[HISS] near-interfacial V_O defect containing 2 added F atoms, a-HfO2 on a-In3GaZn2O8, 2.9 Å into the amorphous In3GaZn2O8 from interface 1 (remark: one site in one model; includes a wider rearrangement of the stack; a lower structure may be missing; not checked against measurements): defect passivation energy, F2 molecule reference, mid-gap Fermi level of amorphous In3GaZn2O8 (negative = energy released) = -5.54 eV, passivation energy from 2 HF with H2 as by-product, negative when exothermic, Fermi level mid-gap in amorphous In3GaZn2O8 = 0.54 eV
[r2SCAN + Boltzmann transport with a constant mean free path] SrPd2Bi2 (P21/m, No. 11), r2SCAN structure, axes b < a < c (remark: this method missed its lab check; without dispersion, so weakly bound layers or chains may lie too far apart; so anisotropic that a polycrystal's value can lie far from the mean): Hall carrier density at 295 K from the absolute value of the average Hall coefficient = 2.92 ×10²² cm⁻³, 295 K Hall mobility per nm of MFP = 1.10 cm2/V·s
[HSE06 on r2SCAN geometries] amorphous InGaZnO4 of low density (5.53 g/cm³), In atom (bonded to 6 O; to 5 O without the defect; 3.78 Å from the defect) at interstitial H (charge -1; as H on metal; nearest metals Ga at 1.7 Å, Zn at 1.8 Å, Zn at 2.1 Å, Zn at 3.3 Å and Ga at 3.7 Å) (remark: such values missed their lab check, which had only other elements; a learned potential made the glass; usually not the lowest form at this charge; includes a lasting rearrangement of the glass): indium-115 quadrupolar coupling C_Q = 358 MHz
[B3LYP-D4/C-PCM] the first transition state in the aqueous cleavage of the Si-O bond of Si(OH)3-OSi(OH)F2 (a cluster model of SiO2) by water (helped by H3PO4), 3 further explicit waters, etchant at 1 mol/L, associative path; at this point: Si-O forms: r(Si–O_leaving) = 1.689 angstrom, imaginary frequency (absolute value) = 99 cm-1, bond-forming Si–O distance = 2.215 angstrom, attack angle relative to the bond to the leaving group = 179 °